First-principles data

Task: estimate the r²SCAN result for an O atom (bonded to 2 Ga and 1 Zn; 3.10 Å from the defect) at interstitial H (charge -1; as H on metal; nearest metals In at 1.7 Å, Zn at 3.0 Å, Ga at 3.2 Å, Zn at 3.4 Å and Zn at 3.5 Å) in non-crystalline InGaZnO4 formed by cooling at 270 kelvin per picosecond (remark: not checked against measurements; a learned potential made the glass; usually not the lowest form at this charge; without the cell's charged background, about 0.2 eV higher per unit of positive charge; with the core hole its sign may differ).
Answer: O 1s binding energy shift in the initial-state approximation, relative to the O mean in the pristine film 0.32 eV and O 1s BE shift (initial state only, same atom, defective minus pristine) -0.13 eV